Calculated properties

We ran DFT (LDA) on LiS4Cl (C2, No. 5) and found that its absorption length at 30.4 nm (TDDFT) is 410.4 nm, its absorption length at 58.4 nm (TDDFT) is 18.0 nm, its TD-DFT reflectivity R at λ = 30.4 nm is 0.17 %, its TD-DFT reflectivity R at λ = 58.4 nm is 6.2 % and its absorption length ratio L_abs(30.4 nm)/L_abs(58.4 nm) is 22.8.
We ran DFT (LDA) on matlockite-type BaHCl and found that its absorption length at 30.4 nm (TDDFT) is 88.1 nm, its absorption length at 58.4 nm (TDDFT) is 6.7 nm, its TD-DFT reflectivity R at λ = 30.4 nm is 0.56 %, its TD-DFT reflectivity R at λ = 58.4 nm is 15.1 % and its absorption length ratio L_abs(30.4 nm)/L_abs(58.4 nm) is 13.1.